Computed values

Task: estimate the MACE-MPA-0+D3(BJ) (machine-learned potential) result for MgZn$_{2}$InGaO$_{6}$ (Pm).
Answer: G$_{H}$ 43.12 GPa, E$_{Hill}$ 117.2 GPa, highest Γ-point phonon frequency of the simulation cell 750.9 cm^-1, alloy formation enthalpy from the R3m parent compounds MgZn$_{2}$In$_{2}$O$_{6}$ and MgZn$_{2}$Ga$_{2}$O$_{6}$ 1.536 meV atom⁻¹, Poisson's ratio ν$_{H}$ in the Hill approximation 0.359 and speed of sound (longitudinal, polycrystalline) 6.016 km s⁻¹

Task: estimate the DFT (r2SCAN) result for the Ni$_\text{Pt}$ defect in fluorite-type PtSn$_{2}$ (1 in 8).
Answer: density of states within about 0.4 eV of the Fermi energy 0.337 states/eV per atom

Task: estimate the DFT (r2SCAN) result for NaLiNb$_{2}$Se$_{4}$ (P$\bar{3}$m1).
Answer: average electron effective mass 0.58 m_e

Q: What does hybrid DFT (HSE06) give for a TlCl(001) slab (Fm$\bar{3}$m) (12.7 Å film)?
A: The ⟨d$_{NN}$⟩ is 2.996 Å, the separation of the film's two opposite outermost atomic planes is 9.830 Å and the minimum interatomic distance is 2.991 Å.

Task: estimate the DFT (PBEsol) result for the Ir$_\text{Fe}$ defect in hcp Fe (1 in 36) (remark: doubtful).
Answer: substitution energy E$_{sub}$ -0.06 eV

Task: estimate the rVV10+SOC result for a 2D slab of UO$_{2}$F$_{2}$ (R$\bar{3}$m) (1 layer).
Answer: ionization potential (IP) 8.96 eV

Q: What does hybrid DFT (HSE06) give for Fe$_{2}$Co$_{2}$Pd$_{4}$AsP$_{3}$ (Fmm2)?
A: The calculated band gap is 0.00 eV.

Task: estimate the r2SCAN+D3(BJ) result for a 2D slab of BiSb$_{3}$Se$_{4}$Te$_{2}$ (Cm) (1 layer).
Answer: electron affinity 4.62 eV

Task: estimate the DFT (PBEsol) result for Cu4Zn2SnPbS8 (Pm).
Answer: density of states within about 0.4 eV of the Fermi energy 0.255 states/eV per atom and alloy formation enthalpy from the Pmn21 parent compounds Cu$_{2}$ZnSnS$_{4}$ and Cu$_{2}$ZnPbS$_{4}$ 1.827 meV atom⁻¹

Task: estimate the r2SCAN+SOC result for Se substituting for S (5-fold site) in In3S4 (P-1) (1 in 20).
Answer: density of states within about 0.4 eV of the Fermi energy 0.184 states/eV per atom

Task: estimate the DFT (PBEsol) result for the (100) surface of SrMoO4 (Cmcm) (7.6 Å film).
Answer: electron affinity 3.37 eV

Q: What does mBJ give for Cd3Hg3S4Se2 (P3m1)?
A: The calculated E$_{gap}$ (HOMO-LUMO) is 0.888 eV.

Q: What does DFT (r2SCAN) give for a neutral Mg vacancy in MgCd3Se4 (P3m1) (32-atom cell)?
A: The cell spin magnetic moment is 2 μB and the highest spin magnetic moment among all atomic sites is 0.425 μB.

Q: What does HISS give for the Ir$_\text{Co}$ defect in Co$_{3}$CuS$_{8}$ (R$\bar{3}$) (1 in 6)?
A: The cell spin magnetic moment is 4 μB and the highest spin magnetic moment among all atomic sites is 1.024 μB.

Task: estimate the DFT (r2SCAN) result for Ti$_{2}$MoIr$_{3}$Si$_{3}$ (Amm2).
Answer: theoretical density 10.95 g/cm³, ⟨d$_{NN}$⟩ 2.470 Å, unit cell dimension a 3.794 Å, b 10.68 Å, lattice parameter c 6.382 Å and average nearest-neighbor distance around Ir (CN = 12) 2.728 Å

Task: estimate the DFT (PBEsol) result for IrFe3Ru5 (Imm2).
Answer: average nearest-neighbor distance around Fe (CN = 12) 2.611 Å

Task: estimate the DFT (r2SCAN) result for the Ag$_\text{Pd}$ defect (site 2 of 3) in Mg$_{2}$Pd$_{3}$Sn$_{2}$ (R3m) (1 in 12).
Answer: substitution energy E$_{sub}$ 1.41 eV

Q: What does r2SCAN+rVV10 give for the Cd$_\text{In}$ defect (site 2 of 4) in In$_{4}$GaAlSb$_{6}$ (Pmm2) (1 in 8)?
A: The density of states within about 0.4 eV of the Fermi energy is 0.386 states/eV per atom.

Task: estimate the rev-vdW-DF2 result for ZrUS$_{2}$Se$_{2}$ (Pmn2$_{1}$) (remark: doubtful: it includes the strain energy of another functional's geometry).
Answer: heat of formation -1.41 eV/atom

Q: What does DFT (r2SCAN) give for VNiP (P$\bar{6}$2m)?
A: The unit cell dimension a is 5.798 Å and the lattice parameter c is 3.542 Å.

Q: What does hybrid DFT (HSE06) give for the Cd$_\text{Al}^{×}$ defect (site 1 of 2) in CdAl$_{2}$S$_{3}$Se (P1) (35-atom cell, from the pure elements) (remark: doubtful: it includes the strain energy of another functional's geometry)?
A: The ΔE$_{f}$ is 3.18 eV.

Task: estimate the OFR2 result for a (10$\bar{1}$0)-oriented slab of Cu$_{7}$Zn$_{2}$ (about 12 Å thick, with Au for the outermost Cu).
Answer: calculated band gap 0.00 eV

Task: estimate the DD-r2SCANH result for the V$_\text{Ca}^{×}$ defect in Ca$_{2}$LuSbO$_{6}$ (R$\bar{3}$) (40-atom cell).
Answer: calculated largest energy gap near the Fermi level 4.851 eV, calculated E$_{gap}$ (HOMO-LUMO) 0.000 eV, cell spin magnetic moment 2 μB and highest spin magnetic moment among all atomic sites 0.419 μB

Task: estimate the DFT (r2SCAN) result for an AuAg$_{4}$(110) slab (I4/mmm) (4.1 Å film).
Answer: surface formation energy 1.05 J/m2